Calculated properties

Compound & Symmetry & Method & Cell volume per atom [A^3/atom] \\
\hline
Al$_{2}$CuIr & Cmme, no. 67 & SevenNet-l3i5 (machine-learned potential) & 13.6 \\
CuAu-ordered GaAlAs$_{2}$ & - & DFT (PBEsol) & 23.0 \\
FeLaSi & P4/nmm, no. 129 & PET-OMat-S (machine-learned potential) & 20.3 \\
MgCdCl4 & C2/m & PBE+D3(BJ) & 23.5 \\
ZnBe$_{3}$STe$_{3}$ & R3m, no. 160 & PBEsol+D3(BJ)+U & 20.5 \\
Co$_{6}$TiSi$_{5}$Ge & P$\bar{6}$m2, no. 187 & DFT (PBE) & 12.0 \\
Bi$_{4}$Se$_{3}$SCl$_{4}$ & Pm, no. 6 & MACE-MPA-0+D3(BJ) (machine-learned potential) & 27.5 \\
SnRbCsBr$_{2}$Cl$_{4}$ & I$\bar{4}$m2, no. 119 & DFT-LDA & 28.7 \\